Simulation summary

Compound; Case; Method; Remark; (+1/0) charge transition level above the VBM of SnO [eV]; (+1/-1) charge transition level above the VBM of SnO [eV]; (0/-1) charge transition level above the VBM of SnO [eV]
near-interface V_O–F complex for a-Al₂O₃ on SnO(001); z = 2.7 Å into SnO, with z = 0 at interface 1; HISS; "one site in one model; one charge is only metastable; its depth differs with its charge; the same calculation in HSE06 missed its lab check"; 0.99; 0.92; 0.84